With r²SCAN+U, we obtain for Li$_{2}$CoAlO$_{4}$ in C2/m, no. 12 a mean Bader basin volume (Li) of 2.8 Å³, a mean Bader basin volume (Co) of 7.1 Å³, a mean Bader basin volume (Al) of 3.1 Å³ and a mean Bader basin volume (O) of 12.0 Å³.
With r²SCAN+rVV10, we obtain for C$_{13}$H$_{16}$FNO in P2$_{1}$, no. 4 a mean Bader basin volume (C) of 8.9 Å³, a mean Bader basin volume (H) of 6.4 Å³, a mean Bader basin volume (O) of 18.0 Å³, a mean Bader basin volume (N) of 12.9 Å³ and a mean Bader basin volume (F) of 15.4 Å³.
Calculations on Sm$_{3}$NpN$_{4}$ in P2/c, no. 13 with r2SCAN yield a mean Bader basin volume (Sm) of 16.4 Å³, a mean Bader basin volume (Np) of 17.5 Å³ and a mean Bader basin volume (N) of 14.8 Å³.
Calculations on BaIr$_{2}$Sn$_{4}$ in Pnma, no. 62 with r2SCAN yield a mean Bader basin volume (Ba) of 23.2 Å³, a mean Bader basin volume (Ir) of 25.0 Å³ and a mean Bader basin volume (Sn) of 21.4 Å³.
Calculations on SrAg$_{2}$AlSi in Imm2, no. 44 with r2SCAN yield a mean Bader basin volume (Sr) of 18.8 Å³, a mean Bader basin volume (Ag) of 23.9 Å³, a mean Bader basin volume (Al) of 13.4 Å³ and a mean Bader basin volume (Si) of 25.8 Å³.
With r2SCAN, we obtain for SrZnGa2Ge in Imm2 a mean Bader basin volume (Sr) of 19.2 Å³, a mean Bader basin volume (Zn) of 18.0 Å³, a mean Bader basin volume (Ga) of 20.5 Å³ and a mean Bader basin volume (Ge) of 25.2 Å³.
Calculations on Ti$_{2}$Ta$_{4}$C$_{3}$S$_{3}$ in C2/c, no. 15 with r2SCAN yield a mean Bader basin volume (Ti) of 8.9 Å³, a mean Bader basin volume (Ta) of 12.1 Å³, a mean Bader basin volume (C) of 12.0 Å³ and a mean Bader basin volume (S) of 19.0 Å³.
With r²SCAN+rVV10, we obtain for Bi2MgS4 in R-3m a mean Bader basin volume (Mg) of 6.0 Å³, a mean Bader basin volume (Bi) of 21.8 Å³ and a mean Bader basin volume (S) of 29.2 Å³.
Calculations on Sr$_{2}$YInS$_{5}$ in Cmc2$_{1}$, no. 36 with r2SCAN yield a mean Bader basin volume (Sr) of 18.9 Å³, a mean Bader basin volume (Y) of 14.5 Å³, a mean Bader basin volume (In) of 17.1 Å³ and a mean Bader basin volume (S) of 30.2 Å³.
Calculations on Sr$_{2}$Cu$_{2}$S$_{3}$ in C2/m, no. 12 with r2SCAN yield a mean Bader basin volume (Sr) of 18.5 Å³, a mean Bader basin volume (Cu) of 13.4 Å³ and a mean Bader basin volume (S) of 26.7 Å³.
With r²SCAN+rVV10, we obtain for Rb$_{3}$Sb$_{2}$Br$_{9}$ in P2$_{1}$/c, no. 14 a mean Bader basin volume (Rb) of 29.5 Å³, a mean Bader basin volume (Sb) of 20.4 Å³ and a mean Bader basin volume (Br) of 40.5 Å³.
With r2SCAN, we obtain for Hf$_{2}$AlGe$_{4}$ in P$\bar{4}$m2, no. 115 a mean Bader basin volume (Hf) of 14.7 Å³, a mean Bader basin volume (Al) of 10.2 Å³ and a mean Bader basin volume (Ge) of 22.7 Å³.
With r²SCAN+rVV10, we obtain for Sr$_{2}$CaPt in Cmcm, no. 63 a mean Bader basin volume (Sr) of 27.3 Å³, a mean Bader basin volume (Ca) of 33.3 Å³ and a mean Bader basin volume (Pt) of 52.7 Å³.
With r2SCAN, we obtain for CrPt$_{8}$Cu$_{2}$ in C2/m, no. 12 a mean Bader basin volume (Cr) of 9.3 Å³, a mean Bader basin volume (Pt) of 16.2 Å³ and a mean Bader basin volume (Cu) of 10.3 Å³.
Calculations on C$_{6}$H$_{2}$ClN$_{3}$O$_{6}$ in P2$_{1}$/c, no. 14 with r²SCAN+rVV10 yield a mean Bader basin volume (C) of 9.3 Å³, a mean Bader basin volume (H) of 4.5 Å³, a mean Bader basin volume (O) of 16.1 Å³, a mean Bader basin volume (N) of 6.8 Å³ and a mean Bader basin volume (Cl) of 27.3 Å³.
Calculations on LiSrYS$_{3}$ in C2/m, no. 12 with r2SCAN yield a mean Bader basin volume (Li) of 3.9 Å³, a mean Bader basin volume (Sr) of 18.8 Å³, a mean Bader basin volume (Y) of 14.2 Å³ and a mean Bader basin volume (S) of 32.9 Å³.
Calculations on SrAu2Al2 in I4/mmm with r2SCAN yield a mean Bader basin volume (Sr) of 18.9 Å³, a mean Bader basin volume (Au) of 34.7 Å³ and a mean Bader basin volume (Al) of 9.5 Å³.
Calculations on Ni$_{2}$Zn$_{3}$ in R$\bar{3}$m, no. 166 with r2SCAN yield a mean Bader basin volume (Ni) of 12.4 Å³ and a mean Bader basin volume (Zn) of 11.8 Å³.
With r2SCAN, we obtain for EuIrSi3 in I4mm a mean Bader basin volume (Eu) of 17.7 Å³, a mean Bader basin volume (Ir) of 25.6 Å³ and a mean Bader basin volume (Si) of 14.9 Å³.
Calculations on Gd$_{2}$Sc$_{2}$Ge$_{2}$C in I4/mmm, no. 139 with r2SCAN yield a mean Bader basin volume (Gd) of 19.7 Å³, a mean Bader basin volume (Sc) of 10.7 Å³, a mean Bader basin volume (Ge) of 35.5 Å³ and a mean Bader basin volume (C) of 16.0 Å³.
Calculations on Pt$_{5}$Ag in P4/mmm, no. 123 with r2SCAN yield a mean Bader basin volume (Pt) of 15.8 Å³ and a mean Bader basin volume (Ag) of 14.7 Å³.
Calculations on Zr$_{2}$VGe$_{2}$ in P4/mbm, no. 127 with r2SCAN yield a mean Bader basin volume (Zr) of 15.4 Å³, a mean Bader basin volume (V) of 15.5 Å³ and a mean Bader basin volume (Ge) of 21.7 Å³.
With r2SCAN, we obtain for NaAc2OsO6 in P21/c a mean Bader basin volume (Na) of 7.1 Å³, a mean Bader basin volume (Ac) of 21.1 Å³, a mean Bader basin volume (Os) of 10.6 Å³ and a mean Bader basin volume (O) of 13.5 Å³.
With r2SCAN, we obtain for Ni$_{4}$PtZn$_{3}$ in Pmma, no. 51 a mean Bader basin volume (Ni) of 11.4 Å³, a mean Bader basin volume (Pt) of 17.4 Å³ and a mean Bader basin volume (Zn) of 11.0 Å³.